Simulation summary

Task: estimate the r2SCAN+rVV10 result for CrTeSe₄ in C2/m.
Answer: work function of the layer 5.64 eV, net magnetic moment of the monolayer 2.1 μB per formula unit, monolayer thickness excluding van der Waals radii 3.10 Å, bulk layer spacing d 5.94 Å and minimum interlayer atom–atom distance 3.51 Å

Task: estimate the r2SCAN+rVV10 result for VNbSe₄ in P2/m.
Answer: work function of the layer 5.45 eV, monolayer thickness excluding van der Waals radii 3.24 Å, single-layer strain on separation from the parent crystal 0.0 %, bulk layer spacing d 6.38 Å and minimum interlayer atom–atom distance 3.70 Å

Q: What does r2SCAN+U+rVV10 give for MnCuO₂F₂ in Cmmm?
A: The work function of the layer is 6.91 eV, the net magnetic moment of the monolayer is 4 μB per formula unit, the monolayer thickness excluding van der Waals radii is 2.52 Å, the bulk layer spacing d is 3.79 Å and the minimum interlayer atom–atom distance is 2.50 Å.